Simulation summary

Formula & System & Method & Result \\
\hline
wurtzite AlN & iridium replacing aluminum (Ir_Al), charge -2, spin 1, about C3v symmetry, nucleus: Al with 4 N at 1.87 to 1.90 Å, 5.16 Å from the atom with the most spin, mean of 6 alike & DD-PBE0 on HSE06 geometries & quadrupole coupling eQVzz/h of ²⁷Al 2.23 MHz; net spin on the atom (in its Voronoi cell) 0.001 electrons \\
theta-Al2O3 & oxygen–aluminum divacancy (V_O–V_Al), charge -2, spin 1/2, on the Al site with 4 O at a mean 1.77 Å and the O site with 3 Al at a mean 1.83 Å, about Cs symmetry, nucleus: Al with 6 O at 1.81 to 2.08 Å, part of the defect, 7.56 Å from the atom with the most spin & HSE & quadrupole coupling eQVzz/h of ²⁷Al -12.0 MHz; field-gradient asymmetry η 0.53; net spin on the atom (in its Voronoi cell) 0.000 electrons \\